Simulation summary

We ran DFT (PBEsol) on a (11-20) thin film of CaNiSi2 (approximately 8 Å thick, indexed in the ordered unit cell, with La on the outermost Ca sites) and found that its DOS within ~0.2 eV of EF is 0.436 states/eV per atom.

When the (0001) surface of MgPd4Sn2 (space group R-3m) (21.7 Å film) is calculated with r2SCAN+SOC, the DOS within ~0.2 eV of EF is 0.432 states/eV per atom.